Computed values

rev-vdW-DF2 run on monoclinic YVS₆ (No. 6) finished: near-Fermi-level density of states (DOS, window half-width ≈ 0.2 eV) = 0.306 states/eV per atom
DFT (PBEsol) run on orthorhombic CaRuO₃ (No. 62), (100) surface plane, 8.3 Å thick film finished: spin polarization around the Fermi energy = -16.12 %, largest local spin magnetic moment μ_spin = 0.875 μ_B
DFT (PBE) run on monoclinic PtPdSi₂ (No. 11), (010) surface plane, 3.6 Å thick film finished: near-Fermi-level density of states (DOS, window half-width ≈ 0.2 eV) = 0.643 states/eV per atom
DFT (PBEsol) run on HfMoN2 (P-6m2) finished: stiffness matrix element C13 = 223.9 GPa, stiffness matrix element C33 = 516.3 GPa, stiffness matrix element C44 = 112.2 GPa, VRH Poisson's ratio = 0.317, longitudinal wave velocity of the polycrystalline aggregate = 6.430 km s⁻¹, transverse acoustic velocity v_T in polycrystalline form = 3.332 km s⁻¹
DFT (PBE) run on Zr₃CN, (0001)-oriented slab, ~10 Å thick, outermost C replaced by Si finished: near-Fermi-level density of states (DOS, window half-width ≈ 0.2 eV) = 0.823 states/eV per atom
SevenNet-0 (machine-learned potential) run on Pt5S2Se8 (P-3m1), Cl substituting for Se (site 2 of 4), 1 in 32 (remark: doubtful: it includes the strain energy of another functional's geometry) finished: energy of substitution = -0.2 eV
DFT (r2SCAN) run on orthorhombic Ti₂SnGeO₈ (No. 71) finished: hole effective mass (harmonic mean over directions) = 1.629 m_e, isotropic shear modulus μ (Hill approximation) = 114.4 GPa, VRH Young's modulus = 293.7 GPa, maximum phonon frequency at Γ (simulation cell) = 809.7 cm-1, VRH Poisson's ratio = 0.283, longitudinal wave velocity of the polycrystalline aggregate = 8.345 km s⁻¹
DFT (r2SCAN) run on B2 CoAl (Pm-3m) (remark: doubtful) finished: near-Fermi-level density of states (DOS, window half-width ≈ 0.4 eV) = 0.365 states/eV per atom
PBEsol+D3 run on tetragonal LiAg (No. 141), (001) surface plane, 9.1 Å thick film (remark: doubtful: it includes the strain energy of another functional's geometry) finished: surface formation energy = 1.1 J m⁻²
DFT (r2SCAN) run on rhombohedral LuGaO₃ (No. 161), (112̄0) surface plane, 5.4 Å thick film finished: calculated electronic band gap = 3.2 eV
DFT (LDA) run on cubic NbC, (001) surface plane, 4.4 Å thick film finished: work function = 3.7 eV [observed: NbC (Fm-3m): work function 4.02 eV (298 K)]
DFT (PBE) run on Zn2SSe (P3m1) finished: calculated electronic band gap = 1.3 eV
DFT (PBE) run on RbO (Immm), (010) surface, 11.9 Å film finished: ionization potential (IP) = 2.5 eV
HSE06@PBE run on Al2AsSb (R3m), (11-20) surface, 8.5 Å film finished: calculated E_g^dir = 1.926 eV
DFT (LDA) run on Li5CuCl6 (P3m1), Cd substituting for Li (site 2 of 5), 1 in 15 (remark: doubtful) finished: total magnetic moment per cell = 0.000 μ_B, largest local spin magnetic moment μ_spin = 0.000 μ_B
DFT (r2SCAN) run on rhombohedral Al₂CTe (No. 160) finished: calculated largest gap near E_F = 0.435 eV, calculated energy of the lowest unoccupied state relative to the highest occupied state = 0.435 eV
DFT (PBEsol) run on M'-LuTaO4 (P2/c) finished: mean interatomic distance between lutetium and its 8 nearest neighbouring atoms = 2.299 Å
SevenNet-l3i5 (machine-learned potential) run on rhombohedral ordered GaP₀.₂₅As₀.₇₅ (No. 160), (112̄0) surface plane, 6.0 Å thick film finished: surface formation energy = 0.6 J m⁻²
PBEsol+D3 run on rhombohedral CaCdSn₂O₆ (No. 146) finished: formation energy from the elements = -2.0 eV/atom
revPBE+D3 run on cubic NaH (No. 225), (110) surface plane, 6.8 Å thick film (remark: doubtful: it includes the strain energy of another functional's geometry) finished: surface formation energy = 0.7 J m⁻²
PBE+D3 run on Si2GeN4 (P21/m), C substituting for N (site 2 of 4), 1 in 16 finished: total magnetic moment per cell = 1 μ_B, largest local spin magnetic moment μ_spin = 0.391 μ_B
DFT (r2SCAN) run on cubic Cs₂AgBiF₆ (No. 225) finished: unit cell dimension a = 9.356 Å
PW91 run on monoclinic Pb₃S₂Se (No. 12) finished: calculated E_g^dir = 0.418 eV
DFT (r2SCAN) run on ThSiO4 (I41/amd), (110) surface, 12.6 Å film finished: average nearest-neighbor distance ⟨d_NN⟩ = 1.755 Å, slab thickness between the outermost nuclei = 11.92 Å, shortest interatomic distance = 1.628 Å
r2SCAN+D4 run on LiF (Fm-3m) finished: static dielectric constant ε_0 = 8 [observed: static permittivity 8.9 (cubic)]
DFT (PBEsol) run on CdS (P63/mmc), (11-20) surface, 11.5 Å film finished: average nearest-neighbor distance ⟨d_NN⟩ = 2.609 Å, slab thickness between the outermost nuclei = 10.83 Å, shortest interatomic distance = 2.606 Å
DFT (PBEsol) run on Al4N3F3 (C2) finished: hole effective mass (harmonic mean over directions) = 1.925 m_e
DFT (PBE) run on MoO2Br2, sheet finished: EA = 5.5 eV
DFT (LDA) run on orthorhombic ordered Zr₀.₅Ti₀.₅Si (No. 31), (100) surface plane, 7.5 Å thick film finished: near-Fermi-level density of states (DOS, window half-width ≈ 0.2 eV) = 0.614 states/eV per atom
DFT (LDA) run on ordered In₀.₅Ga₀.₅N, (112̄0)-oriented slab, ~8 Å thick, indexed on the ordered crystal's axes, outermost In replaced by Sc finished: EA = 3.1 eV
DFT (PBEsol) run on tetragonal Be₃ZnO₄ (No. 121), neutral Zn vacancy (V_Zn), 32-atom simulation cell, +0.5% equibiaxial strain parallel to (001) finished: average outward displacement of the defect's nearest neighbors = 0.118 Å, maximum host-atom displacement Δr_max = 0.125 Å
DFT (PBE) run on monoclinic Ti₃CuAl₂ (No. 10), (001) surface plane, 6.8 Å thick film finished: near-Fermi-level density of states (DOS, window half-width ≈ 0.2 eV) = 1.345 states/eV per atom, spin polarization around the Fermi energy = 2.61 %, largest local spin magnetic moment μ_spin = 0.138 μ_B